Simulation summary

| Crystal | Space group | Theory | Calculated band gap [eV] |
|---|---|---|---|
| NiCuSi2 | I-4m2 | DFT (r2SCAN) | 0.00 |
| Y2SbO5 | P-1 | r²SCAN+rVV10 | 2.95 |
| Bi2HgB8N8 | R-3m | hybrid DFT (HSE06) | 0.00 |
| InTaF3 | Cmm2 | DFT (r2SCAN) | 0.00 |
| Cs3MgInSn3 | P212121 | hybrid DFT (HSE06) | 1.27 |
| NiGe2O5 | Pmn21 | r²SCAN+U | 2.48 |
| K2TiSi3O9 | P63/m | an optimally tuned hybrid | 6.80 |
| MgVSe2 | R-3m | DFT (r2SCAN) | 1.57 |